Computed values

r2SCAN run on amorphous InGaO_x (In/Ga = 1/5), Ga atom (bonded to 4 O; 2.06 Å from the defect) at an O vacancy holding one H (charge +1; as H on metal; the missing O was bonded to 1 In and 2 Ga; nearest metals Ga at 1.9 Å, Ga at 2.1 Å, In at 2.2 Å, Ga at 3.6 Å and Ga at 3.6 Å) (remark: not checked against measurements; a learned potential made the glass; without the cell's charged background, about 0.2 eV higher per unit of positive charge; with the core hole its sign may differ) finished: initial-state Ga 1s binding-energy shift (relative to its element's mean in the defect-free film) = 0.54 eV, initial-state Ga 1s binding-energy shift (relative to the same atom without the defect) = 0.65 eV
r2SCAN run on amorphous GaZnO_x (Ga/Zn = 2/1), Ga atom (bonded to 4 O; 2.82 Å from the defect) at an O vacancy holding two H (charge 0; as two H on metals; the missing O was bonded to 3 Ga; nearest metals Ga at 1.8 Å, Ga at 2.1 Å, Ga at 2.2 Å, Zn at 3.4 Å and Ga at 3.5 Å) (remark: not checked against measurements; a learned potential made the glass; with the core hole its sign may differ) finished: initial-state Ga 1s binding-energy shift (relative to its element's mean in the defect-free film) = 0.44 eV, initial-state Ga 1s binding-energy shift (relative to the same atom without the defect) = 0.11 eV
r2SCAN run on amorphous InGaO_x (In/Ga = 1/1), Ga atom (bonded to 4 O; 2.84 Å from the defect) at an O vacancy (charge +2; the missing O was bonded to 1 In and 2 Ga; nearest metals Ga at 2.2 Å, Ga at 2.3 Å, In at 2.5 Å, Ga at 2.8 Å and Ga at 3.6 Å) (remark: not checked against measurements; a learned potential made the glass; without the cell's charged background, about 0.2 eV higher per unit of positive charge; with the core hole its sign may differ) finished: initial-state Ga 1s binding-energy shift (relative to its element's mean in the defect-free film) = 0.51 eV, initial-state Ga 1s binding-energy shift (relative to the same atom without the defect) = 0.24 eV
r2SCAN run on a-InGaZnO (In:Ga:Zn = 1:3:2), Ga atom (bonded to 5 O; 3.53 Å from the defect) at an O vacancy holding two H (charge +2; as one H on metal and a hydroxyl; the missing O was bonded to 1 Ga and 3 Zn; nearest metals Zn at 1.8 Å, Zn at 1.9 Å, Ga at 2.2 Å, Zn at 2.9 Å and Ga at 3.3 Å) (remark: not checked against measurements; a learned potential made the glass; without the cell's charged background, about 0.2 eV higher per unit of positive charge; with the core hole its sign may differ) finished: initial-state Ga 1s binding-energy shift (relative to its element's mean in the defect-free film) = -0.16 eV, initial-state Ga 1s binding-energy shift (relative to the same atom without the defect) = 0.11 eV
r2SCAN run on amorphous In-Ga-Zn oxide (In:Ga:Zn = 1:4:1), Ga atom (bonded to 4 O; 2.39 Å from the defect) at interstitial H (charge -1; as H on metal; nearest metals Zn at 1.6 Å, Ga at 1.8 Å, Ga at 2.4 Å, Ga at 2.8 Å and Ga at 2.9 Å) (remark: not checked against measurements; a learned potential made the glass; usually not the lowest form at this charge; includes a lasting rearrangement of the glass; without the cell's charged background, about 0.2 eV higher per unit of positive charge; with the core hole its sign may differ) finished: initial-state Ga 1s binding-energy shift (relative to its element's mean in the defect-free film) = 0.09 eV, initial-state Ga 1s binding-energy shift (relative to the same atom without the defect) = -0.06 eV